Calculated properties

r²SCAN+rVV10 run on trigonal AgBr₈CsGa₂ (space group No. 147) finished: EFG V_zz (Ga) = -0.31 ×10²¹ V/m², EFG asymmetry parameter η at the Ga site = 0.00, absolute value of the nuclear quadrupole coupling constant of gallium = 1.30 MHz, highest NQR transition frequency for Ga = 0.649 MHz
r²SCAN+U run on double perovskite Ca₂FeO₆Ta finished: EFG V_zz (Ta) = -3.56 ×10²¹ V/m², EFG asymmetry parameter η at the Ta site = 0.85, absolute value of the nuclear quadrupole coupling constant of tantalum = 273 MHz, highest NQR transition frequency for Ta = 54.0 MHz
DFT-r2SCAN run on orthorhombic InMg₅Sc₆ (space group No. 65) finished: EFG V_zz (In) = -1.22 ×10²¹ V/m², EFG asymmetry parameter η at the In site = 0.61, absolute value of the nuclear quadrupole coupling constant of indium = 22.7 MHz, highest NQR transition frequency for In = 3.67 MHz
DFT-r2SCAN run on rhombohedral MgRh₂Sc₄Zn (space group No. 166) finished: EFG V_zz (Mg) = -0.37 ×10²¹ V/m², EFG asymmetry parameter η at the Mg site = 0.00, absolute value of the nuclear quadrupole coupling constant of magnesium = 1.79 MHz, highest NQR transition frequency for Mg = 0.536 MHz, EFG V_zz (Rh) = -0.81 ×10²¹ V/m², EFG asymmetry parameter η at the Rh site = 0.00
DFT-r2SCAN run on tetragonal AgInPt₂ (space group No. 123) finished: EFG V_zz (Ag) = -7.02 ×10²¹ V/m², EFG asymmetry parameter η at the Ag site = 0.00, EFG V_zz (In) = -3.87 ×10²¹ V/m², EFG asymmetry parameter η at the In site = 0.00, absolute value of the nuclear quadrupole coupling constant of indium = 72.3 MHz, highest NQR transition frequency for In = 12.0 MHz
DFT-r2SCAN run on tetragonal RbAlF₄ (rubidium tetrafluoroaluminate) (space group No. 127) finished: EFG V_zz (Rb) = 0.59 ×10²¹ V/m², EFG asymmetry parameter η at the Rb site = 0.29, absolute value of the nuclear quadrupole coupling constant of rubidium = 1.92 MHz, highest NQR transition frequency for Rb = 0.971 MHz, EFG V_zz (Al) = -2.62 ×10²¹ V/m², EFG asymmetry parameter η at the Al site = 0.00
r²SCAN+rVV10 run on Rb2KLaCl6 (space group P21/c) finished: EFG V_zz (Rb) = -1.97 ×10²¹ V/m², EFG asymmetry parameter η at the Rb site = 0.85, absolute value of the nuclear quadrupole coupling constant of rubidium = 6.36 MHz, highest NQR transition frequency for Rb = 3.54 MHz, EFG V_zz (K) = 0.60 ×10²¹ V/m², EFG asymmetry parameter η at the K site = 0.70
DFT-r2SCAN run on Sr2Pt4ZnSn3 (space group P-4m2) finished: EFG V_zz (Sr) = -0.62 ×10²¹ V/m², EFG asymmetry parameter η at the Sr site = 0.46, absolute value of the nuclear quadrupole coupling constant of strontium = 4.61 MHz, highest NQR transition frequency for Sr = 0.755 MHz, EFG V_zz (Zn) = 3.79 ×10²¹ V/m², EFG asymmetry parameter η at the Zn site = 0.00
DFT-r2SCAN run on Hf3Ti3Sn (space group P63/m) finished: EFG V_zz (Hf) = -14.2 ×10²¹ V/m², EFG asymmetry parameter η at the Hf site = 0.73, absolute value of the nuclear quadrupole coupling constant of hafnium = 1155 MHz, highest NQR transition frequency for Hf = 234 MHz, EFG V_zz (Ti) = -0.54 ×10²¹ V/m², EFG asymmetry parameter η at the Ti site = 0.96
DFT-r2SCAN run on Ba3Zn2Sn3 (space group Cmcm) finished: EFG V_zz (Zn) = -1.80 ×10²¹ V/m², EFG asymmetry parameter η at the Zn site = 0.35, absolute value of the nuclear quadrupole coupling constant of zinc = 5.32 MHz, highest NQR transition frequency for Zn = 1.56 MHz
DFT-r2SCAN run on ZnIn2O4 (space group Pnma) finished: EFG V_zz (Zn) = 19.6 ×10²¹ V/m², EFG asymmetry parameter η at the Zn site = 0.49, absolute value of the nuclear quadrupole coupling constant of zinc = 57.7 MHz, highest NQR transition frequency for Zn = 16.6 MHz
DFT-r2SCAN run on hexagonal B₄MnTi (space group No. 191) finished: EFG V_zz (Ti) = 2.41 ×10²¹ V/m², EFG asymmetry parameter η at the Ti site = 0.00, absolute value of the nuclear quadrupole coupling constant of titanium = 14.4 MHz, highest NQR transition frequency for Ti = 3.09 MHz, EFG V_zz (Mn) = 2.14 ×10²¹ V/m², EFG asymmetry parameter η at the Mn site = 0.00
r²SCAN+rVV10 run on rhombohedral Ba₃La₃MgSe₈ (space group No. 166) finished: EFG V_zz (Ba) = -6.66 ×10²¹ V/m², EFG asymmetry parameter η at the Ba site = 0.15, absolute value of the nuclear quadrupole coupling constant of barium = 38.0 MHz, highest NQR transition frequency for Ba = 19.1 MHz, EFG V_zz (La) = -5.01 ×10²¹ V/m², EFG asymmetry parameter η at the La site = 0.55
r²SCAN+rVV10 run on CsBaAsSe4 (space group P21/m) finished: EFG V_zz (Cs) = -6.19 ×10²¹ V/m², EFG asymmetry parameter η at the Cs site = 0.55, absolute value of the nuclear quadrupole coupling constant of cesium = 0.514 MHz, highest NQR transition frequency for Cs = 0.107 MHz, EFG V_zz (Ba) = -6.97 ×10²¹ V/m², EFG asymmetry parameter η at the Ba site = 0.18
DFT-r2SCAN run on monoclinic Ba₃Ga₂Pt (space group No. 15) finished: EFG V_zz (Ga) = -8.12 ×10²¹ V/m², EFG asymmetry parameter η at the Ga site = 0.20, absolute value of the nuclear quadrupole coupling constant of gallium = 33.6 MHz, highest NQR transition frequency for Ga = 16.9 MHz
DFT-r2SCAN run on SrPdAu (space group C2/m) finished: EFG V_zz (Sr) = 0.94 ×10²¹ V/m², EFG asymmetry parameter η at the Sr site = 0.21, absolute value of the nuclear quadrupole coupling constant of strontium = 6.97 MHz, highest NQR transition frequency for Sr = 1.16 MHz, EFG V_zz (Pd) = 3.75 ×10²¹ V/m², EFG asymmetry parameter η at the Pd site = 0.46
DFT-r2SCAN run on tetragonal La₄ScZn₅ (space group No. 123) finished: EFG V_zz (Sc) = 2.15 ×10²¹ V/m², EFG asymmetry parameter η at the Sc site = 0.00, absolute value of the nuclear quadrupole coupling constant of scandium = 11.4 MHz, highest NQR transition frequency for Sc = 2.45 MHz
DFT-r2SCAN run on orthorhombic B₇MoY₃ (space group No. 63) finished: EFG V_zz (Mo) = 11.5 ×10²¹ V/m², EFG asymmetry parameter η at the Mo site = 0.15, absolute value of the nuclear quadrupole coupling constant of molybdenum = 6.10 MHz, highest NQR transition frequency for Mo = 1.82 MHz
DFT-r2SCAN run on rhombohedral Cu₂Mg₂Pd (space group No. 166) finished: EFG V_zz (Mg) = 0.97 ×10²¹ V/m², EFG asymmetry parameter η at the Mg site = 0.00, absolute value of the nuclear quadrupole coupling constant of magnesium = 4.68 MHz, highest NQR transition frequency for Mg = 1.40 MHz, EFG V_zz (Pd) = -9.94 ×10²¹ V/m², EFG asymmetry parameter η at the Pd site = 0.00
DFT-r2SCAN run on Rh3Bi2As (space group Cmc21) finished: EFG V_zz (Bi) = 51.9 ×10²¹ V/m², EFG asymmetry parameter η at the Bi site = 0.54, absolute value of the nuclear quadrupole coupling constant of bismuth = 530 MHz, highest NQR transition frequency for Bi = 86.2 MHz, EFG V_zz (As) = 5.40 ×10²¹ V/m², EFG asymmetry parameter η at the As site = 0.86
DFT-r2SCAN run on hexagonal BPd₆Si₂ (space group No. 189) finished: EFG V_zz (Si) = 2.76 ×10²¹ V/m², EFG asymmetry parameter η at the Si site = 0.00, EFG V_zz (B) = -0.40 ×10²¹ V/m², EFG asymmetry parameter η at the B site = 0.00, absolute value of the nuclear quadrupole coupling constant of boron = 0.397 MHz, highest NQR transition frequency for B = 0.198 MHz
DFT-r2SCAN run on tetragonal Ce₂In₈Rh (space group No. 123) finished: EFG V_zz (Rh) = -1.59 ×10²¹ V/m², EFG asymmetry parameter η at the Rh site = 0.00
DFT-r2SCAN run on hexagonal C₂Mn₃Zn (space group No. 194) finished: EFG V_zz (Zn) = -6.72 ×10²¹ V/m², EFG asymmetry parameter η at the Zn site = 0.00, absolute value of the nuclear quadrupole coupling constant of zinc = 19.8 MHz, highest NQR transition frequency for Zn = 5.95 MHz, EFG V_zz (C) = 0.59 ×10²¹ V/m², EFG asymmetry parameter η at the C site = 0.00
DFT-r2SCAN run on tetragonal AsLaNiRhSb (space group No. 129) finished: EFG V_zz (La) = -4.36 ×10²¹ V/m², EFG asymmetry parameter η at the La site = 0.00, absolute value of the nuclear quadrupole coupling constant of lanthanum = 21.7 MHz, highest NQR transition frequency for La = 4.65 MHz, EFG V_zz (Ni) = -0.20 ×10²¹ V/m², EFG asymmetry parameter η at the Ni site = 0.00
DFT-r2SCAN run on Y4Ga2C (space group I4/mmm) finished: EFG V_zz (Ga) = 7.99 ×10²¹ V/m², EFG asymmetry parameter η at the Ga site = 0.00, absolute value of the nuclear quadrupole coupling constant of gallium = 33.0 MHz, highest NQR transition frequency for Ga = 16.5 MHz, EFG V_zz (C) = 0.25 ×10²¹ V/m², EFG asymmetry parameter η at the C site = 0.00
DFT-r2SCAN run on hexagonal C₆Yb (space group No. 194) finished: EFG V_zz (C) = 0.32 ×10²¹ V/m², EFG asymmetry parameter η at the C site = 0.23
r²SCAN+rVV10 run on rhombohedral BeCs₂Rb₂Sb₂ (space group No. 166) finished: EFG V_zz (Cs) = 6.97 ×10²¹ V/m², EFG asymmetry parameter η at the Cs site = 0.00, absolute value of the nuclear quadrupole coupling constant of cesium = 0.578 MHz, highest NQR transition frequency for Cs = 0.124 MHz, EFG V_zz (Rb) = 0.35 ×10²¹ V/m², EFG asymmetry parameter η at the Rb site = 0.00
DFT-r2SCAN run on hexagonal CuGaMg₃PtY₃ (space group No. 174) finished: EFG V_zz (Y) = 4.86 ×10²¹ V/m², EFG asymmetry parameter η at the Y site = 0.06, EFG V_zz (Mg) = -0.17 ×10²¹ V/m², EFG asymmetry parameter η at the Mg site = 0.95, absolute value of the nuclear quadrupole coupling constant of magnesium = 0.839 MHz, highest NQR transition frequency for Mg = 0.224 MHz
DFT-r2SCAN run on Ni21Al2B6 (space group Fm-3m) finished: EFG V_zz (Al) = 0.00 ×10²¹ V/m², EFG V_zz (B) = 0.24 ×10²¹ V/m², EFG asymmetry parameter η at the B site = 0.00, absolute value of the nuclear quadrupole coupling constant of boron = 0.234 MHz, highest NQR transition frequency for B = 0.117 MHz
DFT-r2SCAN run on cubic La₅Ru₃Zn₂ (space group No. 199) finished: EFG V_zz (Ru) = -16.2 ×10²¹ V/m², EFG asymmetry parameter η at the Ru site = 0.60, absolute value of the nuclear quadrupole coupling constant of ruthenium = 180 MHz, highest NQR transition frequency for Ru = 50.8 MHz, EFG V_zz (Zn) = 8.10 ×10²¹ V/m², EFG asymmetry parameter η at the Zn site = 0.00
r²SCAN+rVV10 run on CsAtCl2 (space group R-3m) finished: EFG V_zz (Cs) = 2.81 ×10²¹ V/m², EFG asymmetry parameter η at the Cs site = 0.00, absolute value of the nuclear quadrupole coupling constant of cesium = 0.233 MHz, highest NQR transition frequency for Cs = 0.050 MHz, EFG V_zz (At) = 396 ×10²¹ V/m², EFG asymmetry parameter η at the At site = 0.00
DFT-r2SCAN run on tetragonal FeNi₉Sn₂ (space group No. 123) finished: EFG V_zz (Fe) = 0.72 ×10²¹ V/m², EFG asymmetry parameter η at the Fe site = 0.00, EFG V_zz (Sn) = 1.43 ×10²¹ V/m², EFG asymmetry parameter η at the Sn site = 0.00